Within PBEsol+DMFT at 600 K with a fixed double counting, Y8CoPd7Sb8 in F-43m (double counting: fixed, bands: pbesol, kelvin: 600) is found to have a magnetic ions' share of the states at the poorer edge of the gap by DMFT, taken as 0 if there is no gap or a wide band sets it of 0.00 %.